{"formula": "near-interfacial H_i defect in an a-Al₂O₃/a-InGaZn₄O₇ stack", "case": "in a-Al₂O₃ 1.1 Å from interface 1, bound to 1 O at charge +1, to 1 Ga + 1 Zn at charge -1, Fermi energy at the a-InGaZn₄O₇ valence-band edge, against the isolated H₂ molecule", "xc": "r2SCAN", "remark": "one site in one model; not checked against measurements", "formation energy (charge +1) [eV]": -2.20}
{"formula": "Ru(dmbd)(CO)2 adsorbed on Ru(0001)", "case": "dmbd: 2,3-dimethylbutadiene", "xc": "r2SCAN+rVV10//rev-vdW-DF2", "remark": "the same calculation in rev-vdW-DF2 missed its lab check", "formation energy (against Ru(s), CH4(g), H2O(g) and H2(g)) [eV]": 6.97}